Calculated properties

Calculations on Ag2ZnSiSSe3 (Cm, monoclinic) ((001) plane strained biaxially by +2.4%) with evGW0@r2SCAN yield a computed E_gap of 1.82 eV. Calculations on Ta2Pt2GeSi (Pmc21, orthorhombic) with HSE06 hybrid DFT yield a computed E_gap of 0.00 eV.